Computed values

transition-state theory on HSE06-D3(BJ)//r2SCAN+rVV10 with a CCSD(T) cluster correction predicts that the etch step (*Ge)(*GeH)(*Si)Si(OH) + HF(g) → (*Ge)(*GeH)(*Si)SiF + H2O(g) (HF replacing OH) on (100) surface of Si0.5Ge0.5 whose dimers each carry OH on silicon and H on germanium, on alternate sides of the row (initial coordination shell of Si: O at 1.66 Å, Si at 2.36 Å, two Ge at 2.40 and 2.47 Å, rupture of the 1.66 Å bond, supercell area 1.22 nm²) (remark: r2SCAN+rVV10 missed its lab check on barriers; one random arrangement of the alloy) has a log10 of the rate of crossing the barrier in s⁻¹ (from the gas at 1 Torr, per free site, 25 °C) of -9.9, a log10 of the rate of crossing the barrier in s⁻¹ (from the gas at 1 Torr, per free site, 250 °C) of -4.7, a log10 of the rate of crossing the barrier in s⁻¹ (from the gas at 1 Torr, per free site, 600 °C) of -1.9, a log10 of the rate constant of crossing the barrier in s⁻¹ (from the adsorbed state, 25 °C) of -9.1, a log10 of the rate constant of crossing the barrier in s⁻¹ (from the adsorbed state, 250 °C) of 0.1 and a log10 of the rate constant of crossing the barrier in s⁻¹ (from the adsorbed state, 600 °C) of 4.9.